MgGeO2 in P4mm / LDA (remark: doubtful: the cell is unstable against strain in DFT) / C11 64.32 GPa / C12 93.23 GPa / C13 0.81 GPa / C33 15.02 GPa / C44 -14.63 GPa
Pt / GFN1-xTB (tight binding) / C11 198.9 GPa / C12 190.8 GPa / C44 -28.24 GPa; vs measured: C11 346.7 GPa (single crystal, 300 K), C12 250.7 GPa (fcc, 298 K), C44 76.5 GPa (fcc)
CaSi₂ in P6/mmm, using the BaSi₂ cell parameters / PET-OMAD-S (machine-learned potential) / C11 15.57 GPa / C12 93.42 GPa / C13 -0.09 GPa / C33 27.10 GPa / C44 3.29 GPa
InNi₂Ge in Fm3̄m / PBEsol (remark: doubtful: the cell is unstable against strain in DFT) / C11 170.4 GPa / C12 127.6 GPa / C44 -27.69 GPa